Simulation summary

We ran one-shot HSE06 on r2SCAN+rVV10 orbitals and geometries on an isolated slab with 8 metal-atom layers built from bulk P21/c Hf0.5Zr0.5O2 in the (-101) orientation (Hf and Zr in alternate planes, with 5 H2O taken up on each face per 35 Å² cell) (remark: not checked against measurements; some molecules are loosely bound and turn easily; sensitive to the arrangement of H) and found that its ionisation potential shift relative to the clean slab (measured from the bulk valence band maximum, averaged over the two faces) is -0.43 eV.

When a free-standing (-111) film of 5 cation layers cut from monoclinic (P21/c) ZrO2 (with 3 H2O taken up on each face per 44 Å² cell) is calculated with one-shot HSE06 on r2SCAN+rVV10 orbitals and geometries (remark: not checked against measurements; sensitive to the arrangement of H), the ionisation potential shift relative to the clean slab (measured from the bulk valence band maximum, averaged over the two faces) is -0.95 eV.